DFT results

Crystal	System	Functional	Remark	⁷¹Ga quadrupole coupling constant (C_Q) [MHz]	Asymmetry parameter η of the electric field gradient tensor
low-density non-crystalline InGaZnO4 (mass density 5.53 g/cm³)	Ga atom (neighbours O at 1.83, 1.84, 1.85 and 1.88 Å; nearest metal Ga at 3.06 Å; 2.33 Å from the defect) at interstitial H (charge +1; as a hydroxyl; nearest metals Ga at 2.3 Å, In at 2.8 Å, In at 2.9 Å, In at 3.2 Å and In at 3.3 Å)	LAK on r2SCAN geometries	such values missed their lab check; a learned potential made the glass	8.9	0.41